Simulation summary

DFT (r2SCAN) predicts that YPt2Sn (P6_3/mmc) has a mass per unit volume of 12.30 g/cm^3 and a N(E_F) of 0.442 per eV per atom.